r²SCAN with HSE06 band edges run on Li2HfO3 (space group C2/c, monoclinic), hafnium vacancy (V_{Hf}) finished: number of unpaired spins in charge state -4 = 0.00
r²SCAN with HSE06 band edges run on LiBeP (space group P4/nmm, tetragonal), oxygen substitutional on phosphorus (O_{P}) finished: number of unpaired spins in charge state +1 = 0.00, number of unpaired spins in charge state -1 = 0.00, number of unpaired spins in charge state -2 = 1
r²SCAN with HSE06 band edges run on Sr2In2O5 (space group C2/m, monoclinic), lithium substitutional on strontium (Li_{Sr}) (remark: further charges may be stable) finished: number of unpaired spins in charge state 0 = 1, number of unpaired spins in charge state -1 = 0.00
r²SCAN+rVV10 with HSE06 band edges run on ZnSnSbAs (space group Cc), Sb vacancy finished: number of unpaired spins in charge state 0 = 1, number of unpaired spins in charge state -1 = 0.00
r²SCAN with HSE06 band edges run on MgBeO2 (space group Pna2_1, orthorhombic), nitrogen substitutional on oxygen (N_{O}), Wyckoff position 4a (0.11, 0.15, 0.43) finished: number of unpaired spins in charge state +3 = 0.00, number of unpaired spins in charge state +2 = 1, number of unpaired spins in charge state +1 = 2, number of unpaired spins in charge state 0 = 1, number of unpaired spins in charge state -1 = 0.00
r²SCAN with HSE06 band edges run on Aurivillius-phase SrBi2Nb2O9 (space group Cmc2_1, orthorhombic), lanthanum substitutional on strontium (La_{Sr}) (remark: further charges may be stable) finished: number of unpaired spins in charge state +1 = 0.00, number of unpaired spins in charge state 0 = 1
r²SCAN+rVV10 with HSE06 band edges run on Janus SnSeS (space group P3m1, trigonal), selenium antisite on the sulfur site (Se_{S}) finished: number of unpaired spins in charge state +1 = 1, number of unpaired spins in charge state 0 = 0.00
r²SCAN+rVV10 with HSE06 band edges run on ordered InAs0.75P0.25 (space group Pmm2, orthorhombic), arsenic antisite on the indium site (As_{In}), Wyckoff position 1a (0, 0, 0) (remark: further charges may be stable) finished: number of unpaired spins in charge state +2 = 0.00, number of unpaired spins in charge state +1 = 1